crystal  space group  case  theory  remark  result
intermetallic YNiZn$_4$  No. 160  lattice parameters set to YPdZn$_4$ values  PBEsol  -  density of states within about 0.2 eV of the Fermi level 0.576 states/eV per atom
hafnium mercury selenide HfHgSe$_2$  No. 156  -  r²SCAN  without LO-TO splitting  highest zone-center phonon 226 cm⁻¹
Li2Ca4PNSe2  I4/mmm  -  SCAN+rVV10  -  hole mass (harmonic mean over directions) 0.428 m_e
AuTlI$_2$Br$_2$  No. 15  -  HISS+SOC  -  calculated band gap 1.23 eV
HfSe  P-6m2  -  PBEsol  -  calculated band gap 0.00 eV
RbHgAlF6  P312  -  HISS+SOC  -  electron effective mass 0.81 electron masses
Y2TiIn2  Immm  -  PBEsol  -  formation energy -0.29 eV per atom
intermetallic Y$_2$Ir$_2$Cd  No. 71  -  LDA  -  volume 20.2 Å³ per atom
copper gold arsenide Cu$_3$Au$_3$As$_2$  No. 69  -  r²SCAN  -  highest zone-centre vibration of the computed cell 332.2 cm⁻¹
RaNiBr6  R-3m  -  SOGGA  -  volume 27.4 Å³ per atom
intermetallic La$_3$NiAg$_2$  No. 123  -  PBEsol  -  density of states within about 0.2 eV of the Fermi level 1.077 states/eV per atom; shear modulus (Hill average) 11.22 GPa; Young's modulus (Hill average) 31.72 GPa; elastic constant C11 74.35 GPa; elastic constant C12 51.91 GPa; elastic constant C13 55.38 GPa
CdZn$_5$S$_4$Se$_2$  No. 156  +4.5% shear deformation between [0001] and [11$\bar{2}$0]  HSE06  -  calculated band gap 2.43 eV
zirconium titanium silicide ZrTiSi  No. 139  +1.2% (001) biaxial strain  r²SCAN  -  density of states within about 0.2 eV of the Fermi level 0.967 states/eV per atom; energy relative to the unstrained cell 4.258 meV/atom; mean in-plane stress, positive in tension 3.104 GPa
Li$_2$RaSiS$_4$  No. 121  -  PBEsol  without LO-TO splitting  highest zone-center phonon 502 cm⁻¹
CsTlLi$_2$Sn$_2$S$_4$  No. 8  -  LDA  doubtful: it includes the strain energy of another functional's geometry  formation energy -0.86 eV per atom
nitrosyl fluoride  No. 19  at a pressure of 1.5 GPa  rVV10  doubtful: the cells may differ in a second way, such as a distortion that only some of them made, so their differences needn't come from the stated change; without LO-TO splitting  highest zone-center phonon 2046 cm⁻¹
K2PdH2  I4/mmm  -  r²SCAN  -  volume 20.6 Å³ per atom
lanthanum copper oxide LaCuO$_2$  No. 194  -0.5% (0001) biaxial strain  SCAN  -  calculated smallest direct gap 2.884 eV
titanium niobium nitride TiNb$_2$N  No. 129  -  HSE06  -  formation energy -0.82 eV per atom
YSbO$_3$  No. 160  -  PET-OMat-S (machine-learned potential)  -  elastic constant C44 17.07 GPa; Poisson's ratio (Hill average) 0.337; longitudinal speed of sound in a polycrystal 4.518 km/s; transverse speed of sound in a polycrystal 2.238 km/s; elastic Debye temperature 284.2 K
intermetallic NbPt  No. 38  ε_[001] = +0.5%, uniaxial  r2SCAN+SOC  -  density of states within about 0.2 eV of the Fermi level 0.879 states/eV per atom
lithium magnesium thorium telluride Li$_2$MgThTe$_4$  No. 10  -  PBEsol  -  volume 27.5 Å³ per atom
EuZn2GaSi  I4mm  -  PET-OMat-S (machine-learned potential)  -  bulk modulus 64 GPa
InSbGeTe$_4$  No. 160  -2% (0001) biaxial strain  HSEsol+SOC  doubtful: the gap is so narrow that the bands may be crossed or inverted  calculated smallest direct gap 0.461 eV
Ba$_2$ScAsS$_6$  No. 225  -  PBEsol  -  volume 23.0 Å³ per atom
iron cobalt boride FeCo$_3$B$_2$  No. 42  -  PBEsol+DMFT  -  largest lasting moment of a d shell in the paramagnet 1.466 μB; largest instantaneous moment of a d shell 2.160 μB; mass enhancement of the quasiparticles 2.244
scheelite strontium tungstate  -  ε_[110] = +1.5%, uniaxial  HISS  -  calculated band gap 6.82 eV
CaAu2AgZn2  P-3m1  -1% biaxial strain in the (0001) plane  r²SCAN  -  density of states within about 0.2 eV of the Fermi level 0.357 states/eV per atom; mean in-plane stress, positive in tension -1.756 GPa
NiAs-type titanium arsenide  No. 194  at a pressure of 8 GPa  r²SCAN  -  resistivity from phonons at 300 K (in the basal plane) 42.41 μΩ cm; resistivity from phonons at 300 K (along c) 19.98 μΩ cm; electron-phonon coupling constant λ 0.329; electrons' mean free path at 300 K 4.322 nm
fluorite-type platinum dialuminide  No. 225  ε_[001] = -1.2%, uniaxial  PBEsol  -  lowest optical phonon at the zone centre (negative if imaginary) 238.7 cm⁻¹
niobium zinc chloride Nb$_2$ZnCl$_6$  No. 12  -  rVV10  -  volume 21.1 Å³ per atom
Ag$_2$HgPbSTe$_3$  No. 8  -  r²SCAN  -  volume 32.2 Å³ per atom